Calculated properties

PET-OMat-S (machine-learned potential) predicts that Sc₃Zr (Cmmm) has a K0 of 59 GPa. LDA predicts that Sc₄Cu₃Ag (Im3̄m) has a K0 of 107 GPa. PET-MAD-S 1.6 (machine-learned potential) predicts that HfAlC₂ (P4/mmm) has a K0 of 240 GPa. PBEsol predicts that TaCuPtPd (I4̄m2) has a K0 of 241 GPa. PBEsol predicts that Ca₄AsBiO (I4mm) has a K0 of 51 GPa. PBEsol predicts that ordered Sc₀.₂₅Ga₀.₅Al₀.₂₅N (P2/m) has a K0 of 230 GPa. PBEsol gives Sc₅InN₆ (Pmmm) a K0 of 207 GPa. MACE-MPA-0 (machine-learned potential) gives Li₂TlAsO₄ (I4̄2m) a K0 of 53 GPa. PBEsol predicts that MnNi₄Ga₃ (R3̄m) has a K0 of 176 GPa. MACE-MPA-0 (machine-learned potential) predicts that Zr₂MoAu (Fm3̄m) has a K0 of 167 GPa. PBEsol gives Ti₃ZnCu₂Ga₆ (C2/m) a K0 of 128 GPa. PET-MAD-S 1.6 (machine-learned potential) gives W₆MoSn (Pm3̄) a K0 of 222 GPa.